- RuNiSi2 (P4mm): DFT (PBEsol) min. optical phonon freq. at Γ (imag. as negative) 161.8 1/cm, phonon resistivity ρph perpendicular to c at T = 300 K 64.40 μΩ·cm, c-axis ρe-ph at 300 K 43.09 μΩ·cm, electron-phonon coupling constant λ 0.868, electron MFP at 300 K 6.960 nm